First-principles data

Si<sub>2</sub>CGe (space group R3m), B-on-C substitution, substituted fraction x = 1/7 / PBEsol (remark: doubtful) / substitutional energy -1.32 eV
zinc-blende CdSe (space group F-43m), As-on-Se substitution, substituted fraction x = 1/16 / PET-OMat-S+D3(BJ) (machine-learned potential) / substitutional energy 1.80 eV
ordered Mg<sub>0.25</sub>Cd<sub>0.75</sub>S (space group R3m), Au-on-Mg substitution, substituted fraction x = 1/4 / PBE (remark: doubtful: it includes the strain energy of another functional's geometry) / substitutional energy 4.32 eV
TiSn<sub>3</sub>S<sub>8</sub> (space group R-3m), P-on-S substitution (next to 2 Sn and 1 Ti), substituted fraction x = 1/16 / PBEsol / substitutional energy 2.09 eV
InGa5N6 (space group P3m1), As substituting for N (site 1 of 6), 1 in 18 / WC (remark: doubtful: it includes the strain energy of another functional's geometry) / substitutional energy 2.76 eV
In2YAlN4 (space group Pm), Pb substituting for Y, 1 in 4 / r2SCAN (remark: doubtful: it includes the strain energy of another functional's geometry) / substitutional energy 5.27 eV
PdNiGaAs (space group Pmn2<sub>1</sub>), Ag-on-Pd substitution, substituted fraction x = 1/8 / PET-OMAD-S (machine-learned potential) / substitutional energy 1.43 eV
α-CaAlF<sub>5</sub>, Ge-on-Al substitution, substituted fraction x = 1/4 / MACE-MPA-0 (machine-learned potential) / substitutional energy 6.07 eV
LiAgGa<sub>2</sub>Te<sub>4</sub> (space group I-4), K-on-Ag substitution, substituted fraction x = 1/4 / AM05 (remark: doubtful: it includes the strain energy of another functional's geometry) / substitutional energy -0.87 eV
Ti<sub>7</sub>Nb<sub>3</sub>Si<sub>6</sub> (space group P-62m), Sc-on-Ti substitution (15-fold site), substituted fraction x = 1/14 / PET-OMat-S (machine-learned potential) / substitutional energy 0.05 eV
TaN (space group P6<sub>3</sub>/mmc), P-on-N substitution, substituted fraction x = 1/18 / PBE / substitutional energy 3.70 eV
Ga<sub>5</sub>AlN<sub>3</sub>P<sub>3</sub> (space group P3m1), O-on-N substitution (next to 4 Ga), substituted fraction x = 1/12 / PBEsol (remark: doubtful) / substitutional energy -1.68 eV